{"formula": "Hf₄Sb₂AsP", "sg": "P-3m1", "case": "(11-20)-oriented surface, 5.7 Å thick film", "xc": "HSE06", "E_vac − EF [eV]": 4.1}
{"formula": "TaNiSi", "sg": "R-3m", "case": "(11-20)-oriented surface, 7.7 Å thick film", "xc": "LDA", "E_vac − EF [eV]": 4.6}